{"formula": "bare TiN(100) versus amorphous Al2O3 with 7.2 OH per nm²", "case": "initial uptake of Mo(C6H6)2 after the inhibitor aniline (100 Pa; a full layer wherever it stays), precursor at 10 Pa", "xc": "transition-state theory on rev-vdW-DF2//r2SCAN+rVV10 (no better than guessing on published processes)", "remark": "this method missed its lab check on sticking probabilities; first steps on ideal surfaces, not a film's selectivity; one patch of a glass that a learned potential made; the slab has a lower form; this approach missed its lab check on selectivity; uptake on TiN(100) is rough", "log10 of the uptake rate ratio, TiN(100) versus Al₂O₃, 150 °C": -32.9, "log10 of the uptake rate ratio, TiN(100) versus Al₂O₃, 250 °C": -26.8, "log10 of the uptake rate ratio, TiN(100) versus Al₂O₃, 350 °C": -22.7}